triclinic C8H6O4 [P-1], under 2 GPa by HSE06+D3(BJ) → calculated direct band gap 3.670 eV
monoclinic C5H5Cl3Ti [P21/m], under 1.5 GPa by r2SCANh → calculated direct band gap 3.588 eV